transition-state theory on r2SCAN+rVV10 (no better than guessing on published processes) run on wurtzite CoO(0001) with 5.7 bridging OH per nm² (a model of cobalt's native oxide) versus amorphous SiO2 with 4.1 OH per nm², initial uptake of tricarbonyl(trimethylenemethane)ruthenium with no inhibitor, precursor at 10 Pa (remark: this method missed its lab check on sticking probabilities; first steps on ideal surfaces, not a film's selectivity; one patch of a glass that a learned potential made; the limits are for a further step that takes 1 s or no time; the reference surface relaxed to a lower form; the slab has a lower form; this approach missed its lab check on selectivity; uptake on oxidised Co is rough) finished: lower limit of log10 of the uptake rate on oxidised Co over that on SiO2 (150 °C) = -3.9, lower limit of log10 of the uptake rate on oxidised Co over that on SiO2 (250 °C) = -4.3, lower limit of log10 of the uptake rate on oxidised Co over that on SiO2 (350 °C) = -2.9, upper limit of log10 of the uptake rate on oxidised Co over that on SiO2 (150 °C) = -0.3, upper limit of log10 of the uptake rate on oxidised Co over that on SiO2 (250 °C) = 1.4, upper limit of log10 of the uptake rate on oxidised Co over that on SiO2 (350 °C) = 3.4